Simulation summary

gallium(III) phosphide, Ta at the Ga position, ground-state structure at each charge state q; HSE (remark: the spin is unsure; a charge isn't stable at this strain; not checked against measurements); change in formation energy at +2% biaxial strain in the (001) plane in the most favourable orientation (charge -1, Fermi level at the valence band top) -285 meV